First-principles data

r2SCAN predicts that the scandium antimonide Sc4Sb3 (C2/m, monoclinic) has a density of electronic states at ε_F of 0.60 per eV per atom. r2SCAN gives the Y-Pd-In compound Y2Pd2In (Immm, orthorhombic) a density of electronic states at ε_F of 0.58 per eV per atom. r2SCAN+rVV10 predicts that Ba2GeSbAs (P21/m) has a density of electronic states at ε_F of 0.11 per eV per atom. r2SCAN gives the calcium yttrium copper germanide CaYCu2Ge2 (P-3m1, trigonal) a density of electronic states at ε_F of 0.35 per eV per atom.